Simulation summary

| Compound | Case | Functional | Remark | Isotropic ¹¹⁵In hyperfine coupling [MHz] | Principal ¹¹⁵In hyperfine value (smallest in size) [MHz] | Principal ¹¹⁵In hyperfine value (middle in size) [MHz] | Principal ¹¹⁵In hyperfine value (largest in size) [MHz] |
|---|---|---|---|---|---|---|---|
| a-InGaZnO4 (low density, 4.75 g/cc) | In atom (neighbours O at 2.06, 2.06, 2.07 and 2.09 Å; nearest metal Ga at 3.28 Å; 3.86 Å from the defect) at an O vacancy (charge +1; the missing O was bonded to 3 In; nearest metals In at 2.1 Å, In at 2.3 Å, In at 2.5 Å, Ga at 3.2 Å and Zn at 3.6 Å) | r2SCAN | not checked against measurements; a learned potential made the glass; it may ionize in a larger cell; this method's Ga and In couplings were 30 to 70% too small in two measured radicals; the isotropic part lacks core polarization; this form is never the stable one in HSE06 | 282 | 282 | 282 | 283 |